| Crystal | System | Theory | Remark | Result |
|---|---|---|---|---|
| H₃O⁺-mediated Si–C bond hydrolysis in Si(OSiH₃)₂(OH)–CH₃ (low-k SiCOH cluster model) in aqueous solution | microsolvated by 3 additional H2O, c(etchant) = 1 mol/L, dissociative path | LC-ωPBE-D3(BJ)/SMD//B3LYP-D4 | this method missed its lab check; probably too high, as the hydronium must stay beside the bond | Gibbs free energy of activation ΔG‡ at 25 °C for the greatest climb from the reactants or any previously reached minimum 194.2 kJ mol⁻¹; base-10 logarithm of the per-bond Eyring rate in s⁻¹ at 25 °C and an etchant concentration of 1 mol L⁻¹ -21.2 |
| the aqueous cleavage of the Ge-O bond of Ge(GeH3)3-OH (a cluster model of germanium) by HF with H3O⁺ | 3 further explicit waters, etchant at 1 mol/L, its parts already together, associative path | r2SCAN-D4/SMD//B3LYP-D4 | this method missed its lab check | Gibbs free energy of activation ΔG‡ at 25 °C for the greatest climb from the reactants or any previously reached minimum 19.7 kJ mol⁻¹; decadic logarithm of the Eyring–Polanyi rate per bond in s⁻¹ at 25 °C with the pre-formed etchant complex at 1 mol dm⁻³ 9.3 |
| aqueous cleavage of the Si-N bond of Si(NH2)3-NHSiH3 (a cluster model of silicon nitride) by H2O2 (keeping its O-O bond) | microsolvated by 3 extra waters, 1 mol/L etchant, associative route | LC-ωPBE-D3(BJ)/SMD//B3LYP-D4 | this method missed its lab check; ωB97M-V's Si-N barriers are far below those from measured etch rates | Gibbs free energy of activation ΔG‡ at 25 °C for the greatest climb from the reactants or any previously reached minimum 53.6 kJ mol⁻¹; base-10 logarithm of the per-bond Eyring rate in s⁻¹ at 25 °C and an etchant concentration of 1 mol L⁻¹ 3.4 |
| splitting of Si(OH)₃-OH at its Si-O bond by H₂SO₄ with water as the solvent | 1 M pre-complexed etchant, +3 explicit H2O, associative route | ωB97M-V/C-PCM//B3LYP-D4 | this method missed its lab check | Gibbs free energy of activation ΔG‡ at 25 °C for the greatest climb from the reactants or any previously reached minimum 43.8 kJ mol⁻¹; decadic logarithm of the Eyring–Polanyi rate per bond in s⁻¹ at 25 °C with the pre-formed etchant complex at 1 mol dm⁻³ 5.1 |
| aqueous cleavage of the Si-H bond of Si-H on the dimer of a nine-atom cage cut from Si(100) and capped with H (a cluster model of silicon) by HF | direct reaction in 1 M etchant without forming an adduct, 3 extra explicit solvent waters | LC-ωPBE-D3(BJ)/SMD//B3LYP-D4 | this method missed its lab check | Gibbs free energy of activation ΔG‡ at 25 °C for the greatest climb from the reactants or any previously reached minimum 129.2 kJ mol⁻¹; base-10 logarithm of the per-bond Eyring rate in s⁻¹ at 25 °C and an etchant concentration of 1 mol L⁻¹ -9.8 |
| GeHF₂-SiH₃ + CH3C(O)OOH reaction in water (Ge-Si bond oxidation, cluster model of SiGe) | 3 additional explicit waters, etchant concentration 1 mol L⁻¹, via a stepwise oxidation mechanism, not the lowest route located | LC-ωPBE-D3(BJ)/SMD//B3LYP-D4 | this method missed its lab check; ωB97M-V's barriers for Ge and SiGe are far above those from measured etch rates | Gibbs free energy of activation ΔG‡ at 25 °C for the greatest climb from the reactants or any previously reached minimum 103.9 kJ mol⁻¹ |
| the aqueous cleavage of the Si-O bond of Si(CH3)2(OSi(CH3)3)-OSi(CH3)3 by acid hydrolysis with H3O⁺ | 3 further explicit waters, etchant at 1 mol/L, direct path with no adduct | ωB97M-V/SMD//B3LYP-D4 | this method missed its lab check; the vibrations don't confirm a saddle; probably too high, as the hydronium must stay beside the bond | Gibbs free energy of activation ΔG‡ at 25 °C for the greatest climb from the reactants or any previously reached minimum 87.5 kJ mol⁻¹; base-10 logarithm of the per-bond Eyring rate in s⁻¹ at 25 °C and an etchant concentration of 1 mol L⁻¹ -2.5; Eyring log(k2/M⁻¹ s⁻¹) per bond at 25 °C and infinite dilution -2.5 |
| the aqueous cleavage of the Si-N bond of Si(OH)3-NHSiH3 (a cluster model of silicon nitride) by H2O2 (keeping its O-O bond) | 3 further explicit waters, etchant at 1 mol/L, an alternative to the lowest path found, associative path | PBE0-D3(BJ)/SMD//B3LYP-D4 | this method missed its lab check; ωB97M-V's Si-N barriers are far below those from measured etch rates | Gibbs free energy of activation ΔG‡ at 25 °C for the greatest climb from the reactants or any previously reached minimum 93.2 kJ mol⁻¹ |
| HBr attack on a Ga(OH)₂(H₂O)-PH₂ cluster representing GaP with Ga–P bond rupture in aqueous medium | 3 more waters included explicitly, 1 mol dm⁻³ etchant with its components already associated, metal first takes up the new ligand | LC-ωPBE-D3(BJ)/SMD//B3LYP-D4 | this method missed its lab check; the metal has fewer neighbors than in many solids, so may react far more easily than its film; the metal may hold too few waters; ωB97M-V's barriers on metals are below measured ones | Gibbs free energy of activation ΔG‡ at 25 °C for the greatest climb from the reactants or any previously reached minimum 61.0 kJ mol⁻¹; decadic logarithm of the Eyring–Polanyi rate per bond in s⁻¹ at 25 °C with the pre-formed etchant complex at 1 mol dm⁻³ 2.1 |
| aqueous reaction Si(NH₂)₃-NHSi(NH₂)₃ + F⁻ (Si–N cleavage, SiN_x cluster model) | microsolvated by 3 extra waters, 1 mol/L etchant, associative route | r2SCAN-D4/SMD//B3LYP-D4 | this method missed its lab check; ωB97M-V's Si-N barriers are far below those from measured etch rates | Gibbs free energy of activation ΔG‡ at 25 °C for the greatest climb from the reactants or any previously reached minimum 62.5 kJ mol⁻¹; base-10 logarithm of the per-bond Eyring rate in s⁻¹ at 25 °C and an etchant concentration of 1 mol L⁻¹ 1.8 |
| H₂SO₄-mediated Si–O bond hydrolysis in Si(OH)F₂–OSiH₃ (SiO₂ cluster model) in water | 1 M pre-complexed etchant, +3 explicit H2O, associative route | PBE0-D3(BJ)/SMD//B3LYP-D4 | this method missed its lab check | Gibbs free energy of activation ΔG‡ at 25 °C for the greatest climb from the reactants or any previously reached minimum 56.3 kJ mol⁻¹; decadic logarithm of the Eyring–Polanyi rate per bond in s⁻¹ at 25 °C with the pre-formed etchant complex at 1 mol dm⁻³ 2.9 |
| aqueous cleavage of the Si-C bond of Si(OH)3-C≡CH (a cluster model of a low-k film, as made or after a plasma) by F⁻ | microsolvated by 3 extra waters, 1 mol/L etchant, associative route | LC-ωPBE-D3(BJ)/SMD//B3LYP-D4 | this method missed its lab check; B3LYP-D4 and ωB97M-V disagree, so the saddle may be misplaced | Gibbs free energy of activation ΔG‡ at 25 °C for the greatest climb from the reactants or any previously reached minimum 64.2 kJ mol⁻¹; base-10 logarithm of the per-bond Eyring rate in s⁻¹ at 25 °C and an etchant concentration of 1 mol L⁻¹ 1.6 |